WZ indium(III) arsenide, neutral vacancy on the In sublattice (V$_{In}$), 36-atom cell, As-rich; PBEsol; E$_{form}$: 2.84 eV
BiSb$_3$Te$_6$ (Cm); PBE+D3(BJ) (remark: doubtful); near-Fermi-level density of states (DOS, window half-width ≈ 0.2 eV): 0.064 states/eV per atom
Cd$_3$SSe$_2$ (Imm2); Stillinger-Weber (force field); volume: 26.7 Å^3/atom
RbKAl2F8 (Cmmm); PBEsol; ΔE$_f$: -3.34 eV atom⁻¹
B2 FeCo (Pm-3m), (110) surface, 8.0 Å film; PBE; theoretical band-gap energy: 0.00 eV [measured: bulk FeCo (phase not stated): band gap 0 eV (metallic, no gap)]
ordered W$_{0.125}$Mo$_{0.875}$N (Pmm2), neutral vacancy on the N sublattice (V$_{N}$) (site 3 of 4), 32-atom cell; PBEsol; near-Fermi-level density of states (DOS, window half-width ≈ 0.4 eV): 0.407 states/eV per atom
GaAl$_4$P$_3$As$_2$ (Imm2), (1 0 0) face, 5.9 Å film; PBE; electron affinity (EA): 5.03 eV
BaPSe$_3$ (P2$_1$/c), (0 1 0) face, 12.2 Å film; PBE; surface energy γ: 0.38 J/m²
MoW$_2$Re (Ama2); rSCAN; near-Fermi-level density of states (DOS, window half-width ≈ 0.4 eV): 0.697 states/eV per atom
rosiaite-type calcium metaantimonate, (11-20) face, 5.3 Å film; MACE-MPA-0 (machine-learned potential); surface energy γ: 1.09 J/m²
NiTiCl$_6$ (R3), 2D sheet, 1 layer; LDA; maximum local spin moment: 1.378 μ_B
Hf$_2$SnGeO$_8$ (Pm); LDA; CBM effective mass: 0.47 mₑ
O3-type NaCrS2 (R-3m), neutral Cr vacancy, 28-atom cell; r2SCAN; average nearest-neighbor outward relaxation at the defect site: 0.153 angstrom; maximum host-atom displacement: 0.166 angstrom
NaCl-type tin monoselenide, neutral vacancy on the Se sublattice (V$_{Se}$), 32-atom cell; PBE; average nearest-neighbor outward relaxation at the defect site: -0.193 angstrom; maximum host-atom displacement: 0.509 angstrom
ZrTiPt$_2$Si$_2$ (Pmn2$_1$), (1 0 0) face, 5.8 Å film; vdW-DF-C09 (remark: doubtful: it includes the strain energy of another functional's geometry); surface energy γ: 2.74 J/m²
InGa3O6 (R3); PBEsol; ΔE$_f$: -1.86 eV atom⁻¹